DFT results

Crystal & Symmetry & Case & Theory & Result \\
\hline
Mn11Si5 & Pm-3m & - & r2SCAN & CIELAB lightness L* 72; a* (CIELAB colour) 2; colour coordinate b* -6; C* (CIELAB color) 7 \\
LaRhS & P-6m2 & - & HSE06 & calculated VBM–CBM gap 0.00 eV \\
Ba4InReO8 & Cmmm & - & r2SCAN shifted to the HSE06 gap & calculated blueshift of the absorption onset from the bandgap 0.14 eV; photon energy at which the direct absorption coefficient reaches 10 μm⁻¹ 2.92 eV; direct contribution to the absorption coefficient at 589 nm 0.00 per μm; η_max of an ideal 0.5 μm thick solar cell (direct transitions only) 8.3 % \\
Cs3BaCa2Cl9 & P-3m1 & - & r2SCAN + SOC & SOC-induced valence-band spin splitting 0.00 meV; linear spin-splitting coefficient for holes 0.00 eV Å; spin splitting of the conduction band 0.00 meV; spin-splitting parameter α of the conduction band 0.00 eV Å \\
Bi2MgZrO6 & R3 & - & r2SCAN & electron effective mass m_n* (density of states) 1.4 m_0; electron effective density of states (Nc) at 300 K 4.4e+19 cm⁻³; energy separation to the next conduction band 0.87 eV; hole effective mass m_h* 3.4 m_0; hole DOS effective mass 15 m_0; effective DOS N_v (T = 300 K) 1.4e+21 cm⁻³ \\
Y3Ag2In & P4/mmm & - & r2SCAN & enthalpy of formation -0.43 eV atom⁻¹ \\
AcBiTiO6 & P-31c & - & r2SCAN & 6s-projected electron count per Bi site in the occupied bands 1.0; centroid of the occupied Bi 6s PDOS (E_VBM = 0) -8.05 eV; 6p-projected electron count per Bi site in the occupied bands 1.1; centroid of the occupied Bi 6p PDOS (E_VBM = 0) -3.66 eV; 6d-projected electron count per Ac site in the occupied bands 0.9; centroid of the occupied Ac 6d PDOS (E_VBM = 0) -2.17 eV \\
Ca2SnI6 & P-31m & 119Sn Mössbauer spectroscopy & r2SCAN+rVV10 & Sn Mössbauer shift δ (w.r.t. CaSnO3 or SnO2) 4.06 mm/s; Sn Mössbauer ΔE_Q -0.03 mm/s; main component V_zz of the EFG tensor at Sn 0.33 ×10²¹ V/m²; EFG asymmetry (Sn) 0.00 \\
Ba4Ir3TaO12 & R-3m & - & r2SCAN & effective mass of holes in the a–b plane 2.2 m_0; hole effective mass along c 2.7 m_0 \\
WPt9Zn2 & P4/mmm & - & r2SCAN & W 5d PDOS at E_F (states/eV/W atom) 0.70; Pt 5d PDOS at E_F (states/eV/Pt atom) 0.65; Zn 3d PDOS at E_F (states/eV/Zn atom) 0.008 \\
Hf2ZnSi & P21/m & - & r2SCAN & density of states at the Fermi level with spin-orbit coupling 0.50 per eV per atom; cohesive energy with SOC 5.14 eV atom⁻¹ \\
SrY2S3 & Immm & - & r2SCAN & electronic density of states at the Fermi level N(E_F) 0.35 per eV per atom \\
Sc2Zr2CBi2 & I4/mmm & - & r2SCAN & enthalpy of formation -0.69 eV atom⁻¹ \\
TiMn3Ir2Al2 & P-4m2 & - & r2SCAN & Drude plasma frequency 2.23 eV; rms electron group velocity at E_F 2.44 ×10⁵ m/s; ρ·λ 27.2 ×10⁻¹⁶ Ω m²; lowest Drude plasma frequency 0.88 eV; maximum plasma frequency 2.66 eV; ρ_0λ along the best axis 19.5 ×10⁻¹⁶ Ω m² \\
AuAlSe2 & P21/m & - & r2SCAN+rVV10 & calculated band gap with SOC 0.00 eV \\
TaIrCuGa & F-43m & - & r2SCAN & E_hull 78 meV per atom; atomization energy per atom 5.84 eV atom⁻¹; ρ 14.43 g/cm³; ΔH_f (incl. SOC) -0.383 eV atom⁻¹ \\
C12H13ClN2O4 & P21 & - & r2SCAN+rVV10 & distance between the nearest carbon and chlorine atoms 1.75 Å \\
ordered Ba2.5Sr0.5Zn2 & P4/mmm & - & r2SCAN & mean Bader atomic volume of barium 34.5 Å^3; mean Bader atomic volume of strontium 62.1 Å^3; mean Bader atomic volume of zinc 38.8 Å^3 \\
YMgNiPd & F-43m & - & r2SCAN & Drude plasma frequency 5.94 eV; rms electron group velocity at E_F 6.39 ×10⁵ m/s; ρ·λ 9.28 ×10⁻¹⁶ Ω m² \\
BaMgGa3 & Cmcm & - & r2SCAN & dip position in the reflection spectrum 560 nm; dip reflectivity R_dip 48 % \\
CsMn2GeI8 & C2/m & - & r2SCAN+U+rVV10 & cell volume per atom 41.0 A^3/atom \\
Y6PtTe3S2 & C2/m & - & r2SCAN+rVV10 & ⟨q_Bader⟩(Y) 1.74 e; ⟨q_Bader⟩(Pt) -2.82 e; ⟨q_Bader⟩(Te) -1.44 e; ⟨q_Bader⟩(S) -1.63 e \\
Cs3Y2USe6 & C2/m & - & r2SCAN+rVV10 & ⟨q_Bader⟩(Cs) 0.77 e; ⟨q_Bader⟩(Y) 1.97 e; ⟨q_Bader⟩(U) 1.85 e; ⟨q_Bader⟩(Se) -1.35 e \\
PdCu4Ga & P-3m1 & - & r2SCAN & ε_2 at 0.5 eV excluding the intraband (Drude) term 69; ε_2 at 0.75 eV excluding the intraband (Drude) term 32; ε_2 at 1 eV excluding the intraband (Drude) term 21; ε_2 at 1.25 eV excluding the intraband (Drude) term 13; ε_2 at 1.5 eV excluding the intraband (Drude) term 7.1; ε_2 at 2 eV excluding the intraband (Drude) term 7.6 \\
C10H9CuN2O8 & P-1 & - & r2SCAN+rVV10 shifted to the HSE06 gap & n(0) 1.86; electronic contribution to the dielectric constant 3.46; n at 589 nm 1.96; double refraction at long wavelengths 0.453; birefringence value (Δn) at λ = 589 nm 0.579; photon energy at which the direct absorption coefficient reaches 1 μm⁻¹ 2.86 eV \\
CaCrO(AsO4) & P212121 & - & r2SCAN+U & ⟨q_Bader⟩(Ca) 1.65 e; ⟨q_Bader⟩(Cr) 1.88 e; ⟨q_Bader⟩(As) 2.82 e; ⟨q_Bader⟩(O) -1.27 e \\
LiTlUBr6 & P-31c & - & r2SCAN+U & magnetic moment at the U site 1.97 μB \\
La5Zn2Bi & I4/mcm & - & r2SCAN & Drude plasma frequency 1.91 eV; rms electron group velocity at E_F 2.43 ×10⁵ m/s; ρ·λ 35.3 ×10⁻¹⁶ Ω m²; lowest Drude plasma frequency 1.68 eV; maximum plasma frequency 2.30 eV; ρ_0λ along the best axis 26.8 ×10⁻¹⁶ Ω m² \\
CsSrRhF6 & Imma & - & r2SCAN shifted to the HSE06 gap & n(0) 1.57; electronic contribution to the dielectric constant 2.47; n at 589 nm 1.59; double refraction at long wavelengths 0.034; birefringence value (Δn) at λ = 589 nm 0.057; Abbe number 33 \\
MgFe2Cl8 & C2/m & - & r2SCAN+U+rVV10 & cell volume per atom 25.7 A^3/atom \\
C28H24HgN2O2S2 & P-1 & - & r2SCAN + SOC & r²SCAN bandgap including SOC 3.18 eV \\
NiSc2SnO6 & R3 & - & r2SCAN+U & distance between the nearest tin and oxygen atoms 2.03 Å; distance between the nearest scandium and oxygen atoms 2.05 Å; distance between the nearest nickel and oxygen atoms 2.08 Å \\